Q: What does ωB97M-V//r²SCAN+rVV10 give for the reaction O-Mn(EtCp)* + H2O → O-Mn(OH)* + EtCpH (co-reactant's ligand exchange; following O-H* + Mn(EtCp)2 → O-Mn(EtCp)* + EtCpH; the grafted Mn is bonded to one O and one OH of the surface) on hydroxylated α-cristobalite SiO₂(101) with 4.9 single silanols per nm² (1.63 nm² cell) (remark: not checked against measurements)?
A: The E_ads of the unreacted molecule (negative = bound) is -0.80 eV, the reaction energy after desorption of the gaseous product, relative to the separated reactants is 0.20 eV, the reaction energy from separated reactants to adsorbed products, before desorption is -0.63 eV and the energy required to desorb the gaseous product is 0.83 eV.

Q: What does HSE06-D3(BJ)//r²SCAN+rVV10 give for the reaction NH2N(CH3)2(g) → NH2* + N(CH3)2* (dissociative adsorption; NH2 goes to the N rest atom and N(CH3)2 to the Ga adatom) at an adatom and the nearest rest atom (bare Ga and bare N) on bare GaN(000-1)-2×2 surface with Ga adatoms (1.05 nm² cell) (remark: not checked against measurements)?
A: The E_ads of the unreacted molecule (negative = bound) is -2.15 eV and the reaction energy from separated reactants to product is -2.80 eV.

Q: What does r²SCAN+rVV10 give for the etch step (*Si)2(*SiH)CF + HF(g) → (*Si)2CHF + *SiHF (HF breaking the C-Si dimer bond; C in place of the reacting Si atom) on Si(100)-(2×1), with one H on each dimer atom (1.18 nm² cell) (remark: not checked against measurements)?
A: The adsorption energy ΔE_ads of the unreacted species (more negative = more strongly bound) is -0.41 eV.

Task: estimate the ωB97M-V//r²SCAN+rVV10 result for the reaction SiH(NMe2)3 → SiH(NMe2)2* + NMe2* (dissociative adsorption) on bare monoclinic HfO₂(-111) (1.31 nm² cell) (remark: not checked against measurements).
Answer: E_ads of the unreacted molecule (negative = bound) -2.10 eV, reaction energy from separated reactants to product -2.31 eV and E(product, best site found) − E(separated reactants) -2.96 eV